Compound  Symmetry  Case  Theory  Nearest-neighbor distance averaged over all atoms [Å]  Thickness between the outermost atoms [Å]  Average spacing between adjacent layers [Å]
BiSbSTe$_2$  #160  freestanding sheet, 3 layers thick  PBE+D3(BJ)  2.932  26.53  9.671